Calculated properties

Compound; Space group; Case; Functional; Remark; Calculated bandgap energy [eV]; measured
CuNb2O6; P-1; (100) surface, 10.9 Å film; PBEsol+DMFT; not the ground state; 2.67; CuNb2O6 (phase not stated): band gap = 1.9 eV (powder, p-type, solution combustion synthesis, calcined at 600 C)